First-principles data

At the r2SCAN molecular dynamics level, the recoil ejection of Hf from the surface of unterminated amorphous HfO2 (kick along the outward normal to the Hf atom, which has 5 Hf-O bonds to the surface and lies 1.85 Å below the highest atom, 1.19 nm² cell at 0 K, one trajectory after a recoil of 19.41 eV, the departing fragment being the kicked atoms with any ligands that hung on them, less any that have broken away) (remark: may be off, as the trajectory didn't conserve energy well; a learned potential made the glass) shows a F_max, restoring force on the departing fragment of 7.94 eV/Å and a rise of the departing fragment at the maximum attractive force of 1.39 Å.

At the r2SCAN molecular dynamics level, the recoil ejection of Cl from the surface of (111) face of silicon with every top atom singly terminated by hydrogen and a subsequent HCl loading of 2.6 nm⁻² (kick along the outward normal to the Cl atom, which has 1 Cl-Si bond to the surface and is outermost, 1.15 nm² cell at 0 K, one trajectory after a recoil of 3.997 eV, the departing fragment being the kicked atoms with any ligands that hung on them, less any that have broken away) shows a F_max, restoring force on the departing fragment of 2.47 eV/Å and a rise of the departing fragment at the maximum attractive force of 1.52 Å.

At the r2SCAN molecular dynamics level, the recoil ejection of AlCl from the surface of clean Al(111) surface after addition of 14.5 Cl/nm² (kick along the outward normal to the group fragment of 1 Al and 1 Cl as a whole with ligands that it shared with its neighbours, which has 8 Al-Al and 1 Cl-Al bonds to the surface and whose Al lies 5.68 Å below the highest atom, 0.83 nm² cell at 0 K, one trajectory after a recoil of 11.31 eV, the departing fragment being the kicked atoms with any ligands that hung on them, less any that have broken away) shows a F_max, restoring force on the departing fragment of 6.26 eV/Å and a rise of the departing fragment at the maximum attractive force of 1.78 Å.